First-principles data

With r²SCAN, we obtain for orthorhombic platinum titanium oxide PtTiO4 (Imma) a net magnetic moment μ of 0.00 μB/atom.
Calculations on elpasolite CuKCs2F6 with r²SCAN yield a V/N of 17.9 Å3/atom.
With DD-r2SCANH with spin-orbit coupling, we obtain for hexagonal MoSi2P4 (P6_3/mmc) a lowest direct band-to-band transition energy minus band gap in DD-r2SCANH of 0.00 eV.
With r2SCAN+U, we obtain for rhombohedral zinc vanadium fluoride Zn2V3F13 (R-3m) a V/N of 24.2 Å3/atom.
Calculations on cubic intermetallic K2Pt (Fm-3m) with HSE06 yield a computed energy gap of 2.25 eV.
Calculations on tetragonal strontium platinum silicide Sr2Pt4Si (I-4) with r²SCAN yield a V/N of 23.3 Å3/atom.
With r²SCAN, we obtain for monoclinic magnesium titanium nickel silicide MgTiNi2Si2 (P2_1/m) a modulus of elasticity in shear of 77 GPa and an elastic modulus of 197 GPa.
With r²SCAN, we obtain for rhombohedral sodium molybdenum nitride NaMoN2 (R3m) (remark: the magnetic order is undecided) a net magnetic moment μ of 0.12 μB/atom.
With r2SCAN+U, we obtain for monoclinic CoAsO4 (P2_1/c) (no spin) a modulus of elasticity in shear of 141 GPa and an elastic modulus of 355 GPa.
With r²SCAN, we obtain for monoclinic sodium manganese chromium sulfide NaMnCr3S6 (C2) a maximum local magnetic moment of 4.38 μ_B, a saturation magnetization of 0.83 T and an energetic preference for ferromagnetism over the lowest-lying alternative ordering of 9 meV per magnetic atom.
Calculations on hexagonal scandium silver germanide ScAgGe (P-62m) with r²SCAN yield a B0 of 103 GPa.
Calculations on wolframite TaInO4 with r2SCAN+rVV10 yield a net magnetic moment μ of 0.00 μB/atom.
Calculations on MnMgO3 ilmenite with r2SCAN+rVV10 yield a volumetric mass density of 4.43 g/cc, an E_compound − E_competing phases of -12 meV/atom and an E_coh per atom of 5.27 eV per atom.
Calculations on tetragonal strontium lanthanum tantalum oxide Sr2LaTaO6 (I4/m) with r²SCAN yield an enthalpy of formation of -3.33 eV per atom.
With HSE06, we obtain for tetragonal SnSiP2 (I-42d) a V/N of 21.4 Å3/atom.
With r2SCAN+U, we obtain for triclinic lithium manganese molybdenum oxide LiMnMo2O8 (P1) a maximum local magnetic moment of 3.37 μ_B, a saturation magnetization of 0.00 T and an energetic preference for ferromagnetism over the lowest-lying alternative ordering of -1 meV per magnetic atom.